Ba2Mg4GaSn3 (C222), Al substituting for Mg (site 2 of 3), 1 in 12 | PET-OMAD-S (machine-learned potential) | substitution energy 0.35 eV
L12 Mn3Ge (Pm-3m), Cd substituting for Mn, 1 in 24 | DFT-r2SCAN | substitution energy 0.87 eV
Ir₆Zr₂B (P4/mmm, no. 123), Sc on the Zr site, site fraction 1/8 | r²SCAN+SOC (remark: doubtful: it includes the strain energy of another functional's geometry) | substitution energy 0.06 eV
Sc₄SbTe₃ (Cmmm, no. 65), As on the Sb site, site fraction 1/4 | r²SCAN+SOC (remark: doubtful: it includes the strain energy of another functional's geometry) | substitution energy -1.18 eV
SnZnTi₂ (P4/mmm, no. 123), Pb on the Sn site, site fraction 1/8 | r²SCAN+SOC | substitution energy 0.74 eV
In₆N₄PAs (P3m1, no. 156), O on the N site (site 3 of 4), site fraction 1/12 | DFT-PBEsol | substitution energy -2.22 eV
Sn₂Zn₂Ba₃ (C2/m, no. 12), Hg on the Zn site, site fraction 1/8 | DFT-r2SCAN | substitution energy -0.62 eV
SnSi3CGe3 (R3m), Ga substituting for Sn, 1 in 4 | DFT-PBEsol | substitution energy 0.02 eV
Ag2HgGeTe4 (I-4), Al substituting for Hg, 1 in 4 | DFT-r2SCAN | substitution energy -0.42 eV
Sc2NbSi2 (P4/mbm), W substituting for Nb, 1 in 6 | DFT (LDA) (remark: doubtful: it includes the strain energy of another functional's geometry) | substitution energy 0.49 eV
Cs3YF6 (P-1), O substituting for F (site 1 of 3), 1 in 18 | DFT (LDA) (remark: doubtful: it includes the strain energy of another functional's geometry) | substitution energy 4.35 eV
TlNa₂As (P2₁/m, no. 11), Li on the Na site (next to 4 As, 5 Na and 3 Tl), site fraction 1/24 | DFT-r2SCAN | substitution energy -0.16 eV
AuCo₄Ti (F4̄3m, no. 216), Ag on the Au site, site fraction 1/4 | DFT-r2SCAN (remark: doubtful) | substitution energy 0.62 eV
NbTaHf₂C₄ (I4/mmm, no. 139), Cl on the C site (next to 4 Hf, 1 Nb and 1 Ta), site fraction 1/16 | DFT-r2SCAN | substitution energy 2.10 eV
Z-phase CrNbN, Al on the Cr site, site fraction 1/8 | MACE-MPA-0 (machine-learned potential) | substitution energy -0.03 eV
Si6C5Ge (Pm), B substituting for C (site 3 of 5), 1 in 10 | DFT-HSE06 | substitution energy 0.25 eV
Sn₂Ag₅Au₅ (C2/m, no. 12), Ga on the Sn site, site fraction 1/6 | DFT-PBEsol | substitution energy 0.00 eV
famatinite-type Cu₃SbSe₄, Sc on the Sb site, site fraction 1/4 | DFT-r2SCAN | substitution energy -3.44 eV
δ-Al₃Pd₂, Y on the Pd site, site fraction 1/18 | vdW-DF-C09 (remark: doubtful: it includes the strain energy of another functional's geometry) | substitution energy 3.46 eV
PtZr₂HfTe₈ (P3m1, no. 156), Se on the Te site (site 3 of 8), site fraction 1/32 | vdW-DF-C09 (remark: doubtful: it includes the strain energy of another functional's geometry) | substitution energy -0.68 eV
InKBr₃ (P3̄, no. 147), Tl on the In site (site 2 of 2), site fraction 1/8 | OFR2 (remark: doubtful: it includes the strain energy of another functional's geometry) | substitution energy 0.83 eV
ScFrSe₂ (P6₃/mmc, no. 194), Rb on the Fr site, site fraction 1/8 | r²SCAN+rVV10 | substitution energy -0.09 eV
Mg₂SiO₄ (Cmc2₁, no. 36), Sn on the Mg site (4-fold site), site fraction 1/20 | DFT (LDA) (remark: doubtful: it includes the strain energy of another functional's geometry) | substitution energy 6.06 eV
NbTiPb₂O₆ (P4/mmm, no. 123), Sn on the Pb site, site fraction 1/8 | PET-OMat-S (machine-learned potential) | substitution energy 0.29 eV